{"compound": "Al7O12Sc", "space_group": "Pc", "method": "r2SCAN meta-GGA", "energy of formation [eV/atom]": -3.33}
{"compound": "Ag5BiCs12CuTe24V5 (0 1 0) surface", "space_group": "F222", "method": "r2SCAN+rVV10", "surface energy [J/m2]": 0.21}